DFT results

Within DFT-r2SCAN, Bi substituting for Se in Ba3In2O5Se (P4/mmm) (1 in 4) (remark: doubtful) is found to have a total spin moment per cell of 1 μ_B and a largest local magnetic moment (spin contribution) of 0.591 μ_B.
Within mBEEF, a neutral hydrogen interstitial in K5PtAuO2 (No. 123) (cell size N_atoms = 36) is found to have a total spin moment per cell of 1.002 μ_B and a largest local magnetic moment (spin contribution) of 0.147 μ_B.
Within r²SCAN+rVV10, tin replacing iron (site 2 of 2) in angelellite (Fe4As2O11) (1/8 substitution) (remark: not the ground state) is found to have a total spin moment per cell of 34 μ_B and a largest local magnetic moment (spin contribution) of 3.982 μ_B.
Arsenic replacing selenium in Cd2HgS2Se (No. 44) (1/5 substitution) was studied in r²SCAN-L, where its total spin moment per cell equals 0.998 μ_B and its largest local magnetic moment (spin contribution) equals 0.186 μ_B.